{"formula": "InAsF6", "sg": "R-3, No. 148", "xc": "r2SCAN meta-GGA", "m* of holes parallel to the (001) plane [m₀]": 5.0, "hole eff. mass (c direction) [m₀]": 5.3}
{"formula": "MgGa2SiAs4", "sg": "I-42m, No. 121", "xc": "r2SCAN meta-GGA", "elastic constant C11 [GPa]": 108, "elastic constant C12 [GPa]": 48.6, "elastic constant C13 [GPa]": 51.8, "elastic constant C33 [GPa]": 98.3, "elastic constant C44 [GPa]": 51.9, "elastic constant C66 [GPa]": 48.4}